Calculated properties

HfVSe3Te (Pm), ferromagnetic
functional: r²SCAN+D3(BJ)
total magnetic moment per atom: 0.2 Bohr magnetons per atom

Fe3CoPt2 (P2/m), -2.4% biaxial strain in the (010) plane
functional: PBEsol
total magnetic moment per atom: 1.8 Bohr magnetons per atom

Mn2Pd4InPb (R-3m)
functional: r2SCAN
total magnetic moment per atom: 1.1 Bohr magnetons per atom

half-Heusler URhSb
functional: r²SCAN+SOC
total magnetic moment per atom: 0.6 Bohr magnetons per atom